DFT results

Si0.5Ge0.5(100)-(2×1), with one Cl on each dimer atom, etch step (*Si)2(*SiCl)GeCl + Cl(g) → (*Si)(*SiCl)GeCl2 + *Si• (Cl• breaking the Ge-Si back bond, from the Ge side), at a site where one Ge atom starts bonded to Cl at 2.16, Si at 2.40, Si at 2.41, Si at 2.46 Å, 1.22 nm² cell / RPBE//r2SCAN+rVV10 (remark: not checked against measurements; its electronic state is in doubt; one random arrangement of the alloy; without the halogen atom's spin-orbit coupling) / ΔE from the separated reactants to the product -0.59 eV